Simulation summary

compound; case; method; remark; result
clean Al(111) single-crystal surface; ordered monolayer of the carboxylic acid C3H6O2 (R-COOH → RCOO* + ½ H2, R = ethyl), coverage 4.15 molecules nm⁻², 2 per surface cell; rev-vdW-DF2; "not checked against measurements; a thicker slab binds a little more weakly"; "reaction energy per molecule (from the uncoated surface and the gas, negative if favourable) -1.92 eV; reaction energy per area (from the uncoated surface and the gas, negative if favourable) -8.0 eV/nm²"
clean Ta(110) single-crystal surface; ordered monolayer of the sulfonic acid C12H26O3S (R-SO3H → RSO3* + ½ H2, R = dodecyl), coverage 5.21 molecules nm⁻², 2 per surface cell; rev-vdW-DF2; not checked against measurements; "reaction energy per molecule (from the uncoated surface and the gas, negative if favourable) -3.31 eV; reaction energy per area (from the uncoated surface and the gas, negative if favourable) -17.3 eV/nm²; work function of the uncoated surface 5.02 eV"
clean NiAl(110) surface; ordered monolayer of the thiol C8H18S (R-SH → RS* + ½ H2, R = octyl), coverage 4.33 molecules nm⁻², 1 per surface cell; r²SCAN+rVV10 on rev-vdW-DF2 geometries; not checked against measurements; "reaction energy per molecule (from the uncoated surface and the gas, negative if favourable) -1.83 eV; work function of the uncoated surface 4.90 eV"
bare wurtzite ZnO(10-10); ordered monolayer of the thiol C11H25NS (R-SH → RS* + H*, R = 11-aminoundecyl, H* on a surface anion), coverage 4.47 molecules nm⁻², 3 per surface cell; rev-vdW-DF2; not checked against measurements; "reaction energy per molecule (from the uncoated surface and the gas, negative if favourable) -2.72 eV; reaction energy per area (from the uncoated surface and the gas, negative if favourable) -12.2 eV/nm²"
hydroxyl-terminated monoclinic HfO2(-111) (2.3 terminal + 2.3 bridging OH per nm²); ordered monolayer of the silanetriol C4H12O3Si (O-H* + R-Si(OH)3 → O-Si(OH)2R* + H2O, R = butyl), coverage 2.29 molecules nm⁻², 1 per surface cell; optB88-vdW on rev-vdW-DF2 geometries; "not checked against measurements; the silanes aren't cross-linked; protons moved, so the layer isn't quite the equation's product; includes a rearrangement of the surface"; reaction energy per molecule (from the uncoated surface and the gas, negative if favourable) -1.98 eV
bare rutile SnO2(110); ordered monolayer of the thiol C10H5F17S (R-SH → RS* + H*, R = 1H,1H,2H,2H-perfluorodecyl, H* on a surface anion), 1.86 molecules per nm², 2 per cell; rev-vdW-DF2; "not checked against measurements; sensitive to the slab's thickness"; "reaction energy per molecule (from the uncoated surface and the gas, negative if favourable) -2.64 eV; reaction energy per area (from the uncoated surface and the gas, negative if favourable) -4.9 eV/nm²"
clean Ni(111) single-crystal surface; ordered monolayer of the phosphonic acid C2H7O3P (R-PO(OH)2 → RPO3H* + ½ H2, R = ethyl), coverage 3.85 molecules nm⁻², 1 per surface cell; rev-vdW-DF2; not checked against measurements; "reaction energy per molecule (from the uncoated surface and the gas, negative if favourable) -1.52 eV; reaction energy per area (from the uncoated surface and the gas, negative if favourable) -5.8 eV/nm²; work function of the uncoated surface 5.37 eV"
clean Pt(111) single-crystal surface; ordered monolayer of the amine C6H7N (R-NH2 → RNH2*, R = phenyl), coverage 3.75 molecules nm⁻², 1 per surface cell; rev-vdW-DF2; not checked against measurements; "reaction energy per molecule (from the uncoated surface and the gas, negative if favourable) -1.20 eV; reaction energy per area (from the uncoated surface and the gas, negative if favourable) -4.5 eV/nm²; work function of the uncoated surface 5.98 eV"